First-principles data

We ran r2SCAN meta-GGA on CrVS3 [#148] and found that its max. atomic moment is 2.81 μ_B, its magnetization is 0.27 T and its energy of the lowest non-ferromagnetic order relative to the ferromagnetic state is -36 meV per magnetic atom.
When In3AlP4 [#121] is calculated with HSE06 with spin-orbit coupling where it matters, at 300 K, the HSE06 hole DOS mass is 0.75 m_0.
When the (10-12) surface of MgAs2O6 [P-31m] (on: anion) is calculated with r2SCAN meta-GGA, the anion-site hydrogen adsorption energy ΔE_ads is -0.33 eV.
We ran optB86b-vdW on YAl16Sb15O48 [#146] and found that its formation energy per atom is -2.36 eV per atom.